[BLYP] ordered Mg0.5Zn0.5La2 (P4/mmm): density of states within about 0.4 eV of the Fermi level = 1.318 states/eV per atom
[r²SCAN] Cu1 Ge1 Ni1 Si1 Sr2 (Pmm2): density of states within about 0.4 eV of the Fermi level = 0.547 states/eV per atom